Simulation summary

* M-phase (P21/c) ZrO$_2$ (001) film with 6 layers of metal ions and vacuum on both sides, F substituted for O at 2 F per O, 1 O replaced per 27 Å² on each face: HSE06 on r2SCAN+rVV10 geometries (remark: not checked against measurements) surface energy (mean of both faces, relative to the crystal and free HF and H2O at 0 K) -0.10 J m-2, E − E$_{ref}$ (ref.: bulk monoclinic P21/c with isolated HF and H$_2$O at 0 K) -27.6 meV per cation, reaction energy relative to the bare film per O replaced by 2 F, consuming HF and releasing H$_2$O (negative if favorable) -2.639 eV, vacuum-level difference ΔE$_{vac}$ between the two sides (absolute value) 0.00 eV, shift in bulk-based ionization potential from the bare-slab value (averaged over both surfaces) 0.12 eV
* a free-standing (001) film of 6 cation layers cut from polar orthorhombic (Pca21) HfO2, polar axis c, with 1 × (Cl⁻ added on the positive face and H⁺ added on the negative face) per 26 Å² cell: one-shot HSE06 on r2SCAN+rVV10 orbitals and geometries (remark: not checked against measurements) surface energy (mean of both faces, relative to the crystal and free HCl at 0 K) 1.18 J m-2, energy with respect to the bulk monoclinic (P21/c) phase and isolated HCl at 0 K 392.1 meV per cation, parent-crystal ΔE vs. bulk monoclinic (P21/c) 71.9 meV per cation
* substrate-free Hf$_{0.5}$Zr$_{0.5}$O$_2$ film 3 cation layers thick, cut parallel to the (112) plane of the tetragonal P42/nmc crystal, hafnium and zirconium occupying alternate planes, nothing adsorbed, symmetry not allowed to lower, indexed using cell edges of 3.6, 3.6 and 5.2 Å: one-shot HSE06 on r2SCAN+rVV10 orbitals and geometries (remark: not checked against measurements; keeps its phase only while its symmetry is held) surface energy (mean of both faces) 1.75 J m-2, excess energy over the monoclinic bulk crystal (space group P21/c) 1463.8 meV per cation